Computed values

Formula, Case, Theory, Remark, Free-surface segregation energy from a substitutional site in bulk MoSi2 (negative if bound) (antisite atom on the TiN fracture surface) [eV]
Si substituting for Mo at the coincidence interface of tetragonal MoSi2(110) with Ti-terminated TiN(111), "one antisite atom per 0.71 nm², matched at 4:9 surface cells, rotated by 0.1°, TiN strained by 0.9% and 0.6%", r²SCAN, "not checked against measurements; an idealized interface, with no sites tried inside the TiN; the conductor would break within itself first", -4.38